Calculated properties

COH/Mo(321)
functional: rev-vdW-DF2
shortest C-Mo distance (adsorbate C, surface Mo): 2.11 Å
shortest O-Mo distance (adsorbate O, surface Mo): 2.32 Å
C–O bond distance in the adsorbate: 1.45 Å
O–H bond distance in the adsorbate: 0.98 Å